DFT results

## Cu2HgSnTe4 (space group I-42m), +3% biaxial strain in the (100) plane
DFT-HSE06 results
calculated band gap Eg: 0.2 eV

## Pt4In3Sn (space group I4/mmm)
DFT-r2SCAN results
E_form: -0.4 eV per atom

## Ca1 Cd2 P2 (space group P-3m1), -1% biaxial strain in the (0001) plane
DFT-PBEsol results
wavenumber of the lowest-lying optical phonon at the Brillouin zone centre (negative if imaginary): 78.91 cm-1

## Fe3 Mn2 Ni1 Pt2 (space group Pmm2), at 6 GPa
SevenNet-0 (machine-learned potential) results
remark: not the ground state; doubtful: it relaxed to a cell whose proportions differ from the given one's by over 8%
volume: 12 Å³ per atom